Computed values

Q: What does DFT (r2SCAN) give for Co2BaS3 (Cmcm) (remark: has imaginary modes; without LO-TO splitting)?
A: The highest zone-center phonon frequency is 366 cm-1.

Q: What does DFT (r2SCAN) give for AgCu4As3O12 (C2/c)?
A: The rms displacement at 298 K (As, a) is 0.077 Å, the rms displacement at 298 K (As, b) is 0.066 Å, the rms displacement at 298 K (As, c) is 0.088 Å, the rms displacement at 298 K (O, a) is 0.093 Å, the rms displacement at 298 K (O, b) is 0.092 Å and the rms displacement at 298 K (O, c) is 0.123 Å.